Computed values

rev-vdW-DF2 predicts that CHCHC(ads) → CCHC(ads) + H(ads) on the Ni(111) surface has a C-H distance in the transition state (breaking bond) of 1.79 Å, a magnitude of the transition state's imaginary frequency (rigid slab) of 730 cm-1, a net Bader charge on the adsorbate in the transition state of -0.80 e and a zero-point correction to the forward barrier of -0.13 eV.
rev-vdW-DF2 predicts that the reaction CH2CO* + O* → CHCO* + OH* on Mo(110) has a C-H distance in the transition state (breaking bond) of 1.50 Å, a H-O distance in the transition state (forming bond) of 1.28 Å, a magnitude of the transition state's imaginary frequency (rigid slab) of 1497 cm-1, a net Bader charge on the adsorbate in the transition state of -2.10 e and a zero-point correction to the forward barrier of -0.18 eV.
rev-vdW-DF2 predicts that the reaction CCH2CH2CH(O)CHC* → CCHCH2CH(O)CHC* + H* on W(110) has a C-H distance in the transition state (breaking bond) of 1.60 Å, a magnitude of the transition state's imaginary frequency (rigid slab) of 937 cm-1, a net Bader charge on the adsorbate in the transition state of -2.75 e and a zero-point correction to the forward barrier of -0.13 eV.
rev-vdW-DF2 gives the reaction Ru(C2H5)Cp(CO)2* → Ru(cyclo[CCHCHCHCH])(C2H5)(CO)2* + H* on Ru(0001) precovered with 10.1 H per nm² (1.59 nm² cell) (remark: the search may have missed a lower arrangement of the layer) a C-H distance in the transition state (breaking bond) of 1.47 Å, a magnitude of the transition state's imaginary frequency (rigid slab) of 845 cm-1, a net Bader charge on the adsorbate in the transition state of -0.95 e and a zero-point correction to the forward barrier of -0.16 eV.
rev-vdW-DF2 predicts that the reaction Rh(acac)(cod)* → Rh(CH3C(O)CHC(CH2)O)(cod)* + H* on Rh(111) precovered with 5.1 H per nm² (1.57 nm² cell, acac: acetylacetonate, cod: 1,5-cyclooctadiene) has a C-H distance in the transition state (breaking bond) of 1.40 Å, a magnitude of the transition state's imaginary frequency (rigid slab) of 684 cm-1, a net Bader charge on the adsorbate in the transition state of -0.24 e and a zero-point correction to the forward barrier of -0.15 eV.
rev-vdW-DF2 predicts that the surface reaction Co(CH₂CHCH₂)(ads) → Co(CH₂CHCH)(ads) + H(ads) on Co/Si-terminated CoSi(100) with 15.4 Si adatoms per nm² (1.17 nm² surface supercell) (remark: the surface itself rearranges; the barrier may be too low, as DFT didn't follow the whole path) has a C-H distance in the transition state (breaking bond) of 1.54 Å, a magnitude of the transition state's imaginary frequency (rigid slab) of 880 cm-1, a net Bader charge on the adsorbate in the transition state of -0.97 e and a zero-point correction to the forward barrier of -0.13 eV.
rev-vdW-DF2 predicts that dissociation of adsorbed C₂H₂ into CHC* and H* on Si-terminated NbSi₂(101̄2) has a C-H distance in the transition state (breaking bond) of 1.50 Å, a magnitude of the transition state's imaginary frequency (rigid slab) of 955 cm-1, a net Bader charge on the adsorbate in the transition state of -2.10 e and a zero-point correction to the forward barrier of -0.16 eV.
rev-vdW-DF2 gives CH₃CHCH₂(ads) → CH₂CHCH₂(ads) + H(ads) on Ir(211) at an O precoverage of 3.7 nm⁻² (1.09 nm² surface supercell) (remark: the barrier may be too high, as the path starts above the reactants' lowest state) a C-H distance in the transition state (breaking bond) of 1.50 Å, a magnitude of the transition state's imaginary frequency (rigid slab) of 666 cm-1, a net Bader charge on the adsorbate in the transition state of 0.10 e and a zero-point correction to the forward barrier of -0.12 eV.
rev-vdW-DF2 gives cleavage of hydrogen from surface-bound CH₃CH₂CHC, with CH₃CHCHC and H both staying adsorbed, on θ-CuAl₂(001) terminated by aluminum a C-H distance in the transition state (breaking bond) of 1.64 Å, a magnitude of the transition state's imaginary frequency (rigid slab) of 783 cm-1, a net Bader charge on the adsorbate in the transition state of -2.31 e and a zero-point correction to the forward barrier of -0.18 eV.
rev-vdW-DF2 gives the surface reaction cyclo[CH(CH₂CH₃)CH₂CH₂CH₂CH₂](ads) → cyclo[C(CH₂CH₃)CH₂CH₂CH₂CH₂](ads) + H(ads) on Co(0001) a C-H distance in the transition state (breaking bond) of 1.67 Å, a magnitude of the transition state's imaginary frequency (rigid slab) of 870 cm-1, a net Bader charge on the adsorbate in the transition state of -0.26 e and a zero-point correction to the forward barrier of -0.18 eV.
rev-vdW-DF2 gives dissociation of adsorbed CH₃N into CH₂N* and H* on Al-terminated RuAl(100) a C-H distance in the transition state (breaking bond) of 1.69 Å, a magnitude of the transition state's imaginary frequency (rigid slab) of 614 cm-1, a net Bader charge on the adsorbate in the transition state of -1.68 e and a zero-point correction to the forward barrier of -0.14 eV.
rev-vdW-DF2 gives the reaction HCO* → CO* + H* on Si-terminated tetragonal MoSi2(112) a C-H distance in the transition state (breaking bond) of 1.51 Å, a magnitude of the transition state's imaginary frequency (rigid slab) of 579 cm-1, a net Bader charge on the adsorbate in the transition state of -0.76 e and a zero-point correction to the forward barrier of -0.17 eV.